At the r2SCAN+rVV10 on rescaled r2SCAN geometries level, interstitial He in tantalum metal (P42/mnm) (another low-energy configuration, He with 4 neighboring Ta, 1.83 Å from the closest Ta site of the perfect crystal) (remark: not checked against measurements) shows an E − E_ref (no ZPE, ref. = most stable site in r2SCAN, with He adjacent to 4 Ta) of 0.01 eV. According to rev-vdW-DF2, the band of the rock of CH3 bonded to N (mixed with the antisymmetric deformation of CH3 bonded to N; the highest in wavenumber of 3 such; 4 modes per cell) at the reacting site after the step Hf(NMe2)4 → Hf(NMe2)3* + NMe2* on bare GaN(10-10) (1.0 nm² cell) (remark: the product may have lower forms) has an ω_harm (intensity-weighted mean) of 1223 1/cm. According to LAK on r2SCAN geometries, a Ga atom (bonded to 4 O; 3.30 Å from the defect) at an O vacancy holding two H (charge 0; as two H on metals; the missing O was bonded to 2 Ga and 1 Zn; nearest metals Ga at 1.8 Å, Ga at 2.1 Å, Zn at 2.1 Å, Ga at 3.5 Å and Zn at 3.7 Å) in amorphous Ga-Zn oxide (Ga:Zn = 1:1) (remark: such values missed their lab check; a learned potential made the glass) has a gallium-71 quadrupolar coupling C_Q of 23.3 MHz. According to r2SCAN on HSE06 geometries, a Mn-for-B substitution in boron nitride (F-43m) (charge 0, spin 2, about D2d symmetry, nucleus: B with 4 N at 1.54 to 1.58 Å, 2.6 Å from the atom with the most spin, mean of 8 alike) (remark: the ground state is unsure) has a net unpaired spin inside the atomic Voronoi polyhedron of 0.015 electrons. At the r2SCAN+rVV10 level, the reaction O-AlMe(OiPr)* + OH → O-Al(OiPr)(CH2)* + H2O (hydrogen abstraction by a radical; following O-H* + AlMe2(OiPr) → O-AlMe(OiPr)* + CH4; the grafted Al is bonded to one O and one OH of the surface) on α-cristobalite SiO2(101) with 4.9 single silanols per nm² (1.63 nm² cell) shows a vacuum-referenced highest occupied level of the unreacted slab of -6.75 eV, a pre-reaction slab LUMO (vs. vacuum) of -1.47 eV, a slab HOMO energy vs. vacuum after reaction (any gas-phase product removed) of -5.99 eV and a slab LUMO energy relative to vacuum after the reaction step (any gaseous product removed) of -2.88 eV. According to r2SCAN ΔSCF on r2SCAN+rVV10 geometries, a C atom (bonded to 2 H, N and C; C-N 1.46 Å, C-C 1.52 Å) of intact adsorbed Zr(NEtMe)4 on bare Ir(111) (coverage 0.63 per nm²) (remark: its lab check passed, but had no case like this) has a C 1s core-level binding energy (CLBE, Fermi-level reference, aligned to one measured peak) of 284.69 eV. According to DD-RSH-CAM, a Li-for-C substitution in silicon carbodiimide nitride (Aea2) (remark: this charge state isn't settled) has a d_NN(Li–N) at q = +3 of 2.06 Å, an off-center distance of the Li dopant, charge state +3 of 3.23 Å, a d_NN(Li–N) at q = +2 of 2.09 Å, an off-center distance of the Li dopant, charge state +2 of 2.82 Å, a d_NN(Li–N) at q = +1 of 2.06 Å and an off-center distance of the Li dopant, charge state +1 of 2.86 Å. At the r2SCAN+rVV10 level, a Si atom (in Cl5Si2; bonded to 3 Cl and Si) of reacted Si2Cl6 (split into Cl5Si2 (on Cu) and Cl (on Cu)) on bare Cu(100) surface (adsorbed at a surface density of 0.99 × 10¹⁴ per cm²) (remark: other products may be lower) shows a smallest bond length d(Si–Cl) of 2.04 Å, a largest bonded Si–Cl distance of 2.09 Å, a d(Si–Si) of 2.38 Å and a height relative to the topmost heavy atom of the surface before adsorption of 3.1 Å. According to HSE, the Sc-Ta pair (Sc(Hf)–Ta(Hf)) in ordered Hf0.5Zr0.5O2 (Pc) (polar orthorhombic phase, Hf and Zr in alternate (001) planes, charge +1, spin 1/2, about C1 symmetry, nucleus: O with 1 Sc at 2.16 Å, 1 Hf at 2.25 Å and 1 Zr at 2.27 Å, with the most spin) has an isotropic hyperfine interaction with the oxygen-17 nucleus of -46.1 MHz, an electron–nuclear dipolar coupling constant T for ¹⁷O (A∥ = A_iso + 2T) of -121 MHz, a nuclear quadrupole coupling constant of ¹⁷O of -13.9 MHz, a η_EFG of 0.04, a net unpaired spin inside the atomic Voronoi polyhedron of 0.811 electrons and a l = 0 projected spin population in the atom's PAW sphere of 0.012 electrons. According to r2SCAN on HSE06 geometries, the N-Ti pair (N(O)–Ti(Hf)) in hafnium orthosilicate (I41/amd) (charge 0, spin 1/2, about Cs symmetry, nucleus: Hf with 7 O at 2.10 to 2.28 Å and 1 N at 2.31 Å, 2.31 Å from the atom with the most spin) (remark: the isotropic part lacks core polarization) has an isotropic hyperfine coupling constant of ¹⁷⁷Hf of -16.8 MHz and a ¹⁷⁷Hf dipolar HFC A_dip (A∥ = A_iso + 2A_dip) of -0.58 MHz. According to RPBE//rev-vdW-DF2, BH2 adsorbed on Ru(0001) precovered with 1.3 hfac per nm² (1.59 nm² cell, hfac: hexafluoroacetylacetonate) (remark: the same calculation in rev-vdW-DF2 missed its lab check on clean surfaces; the clean surface's cell may differ in width) has an adsorption energy relative to that on the clean surface (positive = destabilized) of -0.01 eV. At the PBEsol ΔSCF on r2SCAN geometries level, the Ca-H pair (Ca(Al)–H(i)) in alpha-aluminum oxide (charge 0, atom: Ca with 6 O at 2.07 to 2.37 Å, part of the defect) (remark: such values missed their lab check, which had only other elements) shows a Ca 2p core-level binding energy shift relative to substitutional Ca on the Al site in charge state -1 of 0.67 eV.